Simulation summary

r²SCAN gives substitutional Mn on the Rh site in tetragonal RhCaN (space group P42/mmc, #131) (1 in 8) a DOS within ~0.4 eV of E_F of 0.350 states/eV per atom, a spin polarization ratio near the Fermi energy of 1.17 %, a M_tot per cell of 2.762 Bohr magnetons and a maximum site-projected spin moment of 3.206 Bohr magnetons.